Calculated properties

At the r²SCAN level, trigonal MgGeN2 in P3m1, No. 156 (-3% uniaxial strain along [0001]) shows a lattice parameter along the a axis of 3.229 Å, a c-axis length of 5.192 Å, a ρ of 4.426 g/cm³, a mean distance to the closest neighbouring atom of 1.867 Å, a d_min(N–first shell) of 1.751 Å and a maximum distance from N to its first-shell neighbors of 2.093 Å. In experiments on unstrained MgGeN2 (Pna21), the density is 4.41 g/cm³ (X-ray density, X-ray powder diffraction).